gaseous Ru(CO)3(thf)⁻, doublet, anion of: tricarbonyl(tetrahydrofuran)ruthenium
functional: ωB97X-D3(BJ)
Hirshfeld charge on the Ru atom: 0.08 e
least positive Hirshfeld charge on one carbonyl ligand: -0.38 e
most positive Hirshfeld charge on one carbonyl ligand: -0.31 e
Hirshfeld charge on the tetrahydrofuran ligand: -0.01 e
Hirshfeld spin population on the Ru atom: 0.56
lowest Hirshfeld spin population on one carbonyl ligand: 0.12

one added water molecule (whole or as two hydroxyls) in amorphous Ga-Zn oxide (Ga:Zn = 1:5), at a site beside a void where it rests at charge 0 as two hydroxyls, with O bonded to Zn at 2.01 Å, Zn at 2.05 Å, Zn at 2.09 Å, and O bonded to Ga at 1.94 Å, Zn at 2.07 Å, Zn at 2.12 Å, Fermi level at the conduction band minimum, against water vapour
functional: r²SCAN
remark: a learned potential made the glass; not checked against measurements, and a related check on crystals missed; without dispersion; one site in one model; includes a lasting rearrangement of the glass
formation energy (charge 0): -1.38 eV

amorphous InGaZnO_x (In/Ga/Zn molar ratio 4/1/1), O atom (neighbours In at 2.08 Å (which has 4 O), In at 2.11 Å (6 O), Zn at 2.11 Å (4 O), In at 2.25 Å (6 O); 2.93 Å from the defect) at an O vacancy holding one H (charge 0; as H on metal; the missing O was bonded to 3 In and 1 Ga; nearest metals In at 1.8 Å, In at 1.9 Å, In at 2.5 Å, In at 3.3 Å and In at 3.4 Å)
functional: LAK on r2SCAN geometries
remark: a learned potential made the glass; it may ionize in a larger cell; this form is never the stable one in HSE06
net s spin on the atom (in its PAW sphere): 0.008 electrons
net p spin on the atom (in its PAW sphere): 0.084 electrons

beta-gallium sesquioxide, Heᵢ migration, path: the lowest for long-range travel along one line, charge 0
functional: r²SCAN
remark: not checked against measurements
lowest principal value of the saddle's elastic dipole less the ground state's orientation average (positive if it expands the crystal): -1.7 eV
middle principal value of the saddle's elastic dipole less the ground state's orientation average (positive if it expands the crystal): 0.8 eV
highest principal value of the saddle's elastic dipole less the ground state's orientation average (positive if it expands the crystal): 7.8 eV

non-crystalline InGaZnO₄, O atom (bonded to 2 Ga and 2 Zn; 2.83 Å from the defect) at interstitial H (charge -1; as H on metal; nearest metals Zn at 1.7 Å, Ga at 1.8 Å, Zn at 2.7 Å, Ga at 2.9 Å and Zn at 3.0 Å)
functional: LAK on r2SCAN geometries
remark: such values missed their lab check; a learned potential made the glass; usually not the lowest form at this charge
quadrupole coupling C_Q of ¹⁷O: 3.95 MHz

amorphous indium gallium zinc oxide (In:Ga:Zn = 5:1:3 in atomic ratio) with interstitial oxygen, at a site where it rests at charge 0 as a peroxide ion, with O bonded to Ga at 2.03 Å, Zn at 2.14 Å, In at 2.37 Å, and O bonded to Zn at 2.13 Å, Zn at 2.21 Å, In at 2.31 Å, Fermi level at the conduction band minimum, against ½O2
functional: HSE06 (relaxed in HSE06)
remark: a learned potential made the glass; not checked against measurements, and a related check on crystals missed; one site in one model
formation energy (charge 0): 0.64 eV
formation energy (charge -1): 0.26 eV
formation energy (charge -2): -0.69 eV

Si₃N₄ (amorphous, surface NH₂: 4.3 nm⁻², surface NH: 4.3 nm⁻²), etch step (*N)3Si(NH2) + HF(g) → (*N)2SiF(NH2) + *NH (HF breaking the Si-N back bond), initial d(Si-N) = 1.73, 1.73, 1.79, 1.79 Å at the reacting Si, 1.79 Å bond broken, cell area 1.16 nm²
functional: HSE06-D3(BJ)//r2SCAN+rVV10
remark: r2SCAN+rVV10 missed its lab check on barriers; its edge-sharing tetrahedra may be unusually reactive; one patch of a glass that a learned potential made; one site of one small amorphous model; the surface is metastable, as it has a lower form
activation barrier (from the adsorbed state): 0.80 eV
transition-state energy (relative to the separated reactants): 0.08 eV
reverse barrier: 1.72 eV

isolated neutral Sr–Mo atom pair, unrestricted formalism, lowest electronic state obtained
functional: scalar-relativistic r2SCAN
expectation value of S² (1.4 Å apart): 1.00
expectation value of S² (1.5 Å apart): 1.00
expectation value of S² (1.6 Å apart): 1.00
expectation value of S² (1.8 Å apart): 1.01
expectation value of S² (2 Å apart): 2.19
expectation value of S² (2.2 Å apart): 6.32

a-Al₂O₃ (7.2 OH/nm²), MoCl5 adsorbed on a full inhibitor layer of methanethiol (bound by MeSH + OH* → CH3S* + H2O; 4.5 per nm²), 1.11 nm² supercell
functional: r2SCAN+rVV10
remark: one patch of a glass that a learned potential made; the slab has a lower form
shortest distance from the molecule's Cl to the surface's H: 2.14 Å
shortest distance from the molecule's Cl to the surface's Al: 2.43 Å
shortest distance from the molecule's Mo to an inhibitor's S: 2.41 Å
height of the precursor's Mo above the undisturbed layer's top heavy atom: 0.3 Å
net Bader charge of the adsorbed molecule: -0.66 e

Si(111):H, one H on each top Si atom, after substituting I for 7.8 H per nm², removal of one surface atom as SiI(g), 1.15 nm² surface cell
functional: r2SCAN+rVV10
remark: not checked against measurements; an upper bound
removal energy (at the easiest site found, with any ligands taken from the surface): 5.83 eV

m-hafnium(IV) oxide, O-site N paired with O-site N, charge +3, at a 3-fold site of O, C1 symmetry, atom: the other of the defect's two N, with 1 N and 3 Hf as neighbours
functional: r²SCAN
on-site force constant (stiffest axis, with all other atoms held): 92.0 eV/Å²
on-site force constant (middle axis, with all other atoms held): 7.36 eV/Å²
on-site force constant (softest axis, with all other atoms held): 6.06 eV/Å²

the gas-phase dissociation HfF4(py) → HfF4 + pyridine, py: pyridine
functional: r2SCAN-D4//ωB97X-D3(BJ)
remark: not checked against measurements
bond dissociation energy at 0 K: 1.11 eV